First-principles data

| compound | symmetry | case | theory | remark | result |
|---|---|---|---|---|---|
| Cu₃TeS₃F | R3m, No. 160 | - | r2SCAN | signs depend on the cell's orientation | piezo constant e15 0.25 C/m²; piezo constant e22 0.10 C/m²; piezo constant e31 0.10 C/m²; piezo constant e33 0.14 C/m² |
| Mg₂VO₃(PO₄) | Cm, No. 8 | - | r2SCAN | signs depend on the cell's orientation | piezo constant e31 -0.41 C/m²; piezo constant e32 0.02 C/m²; piezo constant e33 0.21 C/m²; piezo constant e35 0.25 C/m² |
| SnGe7Te8 | R3m | - | r2SCAN+rVV10 and r2SCAN | - | elastic stiffness C11 95.2 GPa; elastic stiffness C12 19.0 GPa; elastic stiffness C13 21.4 GPa; elastic stiffness C33 39.4 GPa; elastic stiffness C44 33.4 GPa; elastic stiffness C14 -20.2 GPa |
| W2C | P-31m | - | r2SCAN | - | wavenumber shift per unit pressure of the highest-lying mode 3.4 cm-1/GPa; mode Grüneisen parameter of the highest-frequency phonon 1.65; minimum of −∂ln ω_i/∂ln V over modes with ω_i ≥ 50 cm-1 1.1; bulk modulus (K) 353 GPa |
| Sr2Zn2O2SeS | P3m1 | - | r2SCAN | signs depend on the cell's orientation | lattice-mediated part of the Pockels coefficient r33 -1.76 pm/V; lattice-mediated part of the Pockels coefficient r51 -0.28 pm/V; lattice-mediated part of the Pockels coefficient r13 -0.27 pm/V; lattice-mediated part of the Pockels coefficient r22 0.20 pm/V |
| Ba₃CrO₆ | Cmc2₁, No. 36 | holes | r2SCAN + spin-orbit coupling | The undoped crystal's own electrons and holes change the coefficient by 10 μV/K or more up to 10¹⁸ per cm³ at 600 K and up to 10¹⁹ at 900 K, and the second set's often at heavier doping and lower temperature too. Those values hang on the gap, and on giving electrons and holes the same relaxation time. r2SCAN usually makes a gap too narrow. HSE06 gives these bands a gap of 1.86 eV | Seebeck coefficient (1e+18 cm⁻³ doping, 600 K) 709 uV/K; Seebeck coefficient (1e+19 cm⁻³ doping, 600 K) 523 uV/K; Seebeck coefficient (1e+20 cm⁻³ doping, 600 K) 323 uV/K; Seebeck coefficient (1e+21 cm⁻³ doping, 600 K) 111 uV/K |
| La₃Mg₃Pt₂Cu | P6̄2m, No. 189 | - | r2SCAN | - | a-axis resistivity at 300 K 64 uOhm cm; ρ_c(300 K) 29 uOhm cm |
| ScInS2 | R3m | - | r2SCAN | - | highest LO frequency of the IR-active modes 369 1/cm |